## diamond cubic Si, Sn_Si-Te_Si associate, charge +1, spin 1/2, about C3v symmetry, nucleus: Si with 4 Si at 2.35 to 2.36 Å, 4.47 Å from the atom with the most spin, mean of 3 alike
PBEsol on HSE06 geometries results
remark: probably depends on the cell's size
atomic spin population (Voronoi partitioning): 0.003 electrons

## m-ZrO2, Cl_O-V_O associate, charge +2, spin 1/2, on the O site with 3 Zr at a mean 2.09 Å and the O site with 3 Zr at a mean 2.09 Å, about C1 symmetry, nucleus: Zr with 6 O at 2.05 to 2.27 Å, with the most spin
DFT-HSE06 results
atomic spin population (Voronoi partitioning): 0.241 electrons
net s-electron spin within the atom's projector augmented-wave sphere: 0.018 electrons
net p-electron spin within the atom's projector augmented-wave sphere: 0.006 electrons
atomic d spin population ρd (PAW sphere): 0.104 electrons
f-projected spin magnetization within the atom's PAW sphere: 0.001 electrons

## monoclinic HfO2, point defect Ca_Hf, charge -1, spin 1/2, about C1 symmetry, nucleus: Hf with 7 O at 2.04 to 2.20 Å, 2.09 Å from the atom with the most spin
DFT-HSE06 results
remark: this charge is never the stable one
atomic spin population (Voronoi partitioning): -0.016 electrons
net s-electron spin within the atom's projector augmented-wave sphere: -0.001 electrons
net p-electron spin within the atom's projector augmented-wave sphere: -0.001 electrons
atomic d spin population ρd (PAW sphere): -0.017 electrons

## wurtzite AlN, Hf_Al-Si_Al associate, charge -1, spin 1/2, about Cs symmetry, nucleus: Hf with 5 N at 2.00 to 2.93 Å and 1 Si at 2.58 Å, part of the defect and with the most spin
PBEsol on HSE06 geometries results
atomic spin population (Voronoi partitioning): 0.338 electrons